DFT results

Ti3Co2NiSi2Ge [Pm, monoclinic] by GGA-PBE → mean separation ⟨d⟩ between silicon and its 9 closest neighbors 2.469 Å, mean separation ⟨d⟩ between germanium and its 9 closest neighbors 2.549 Å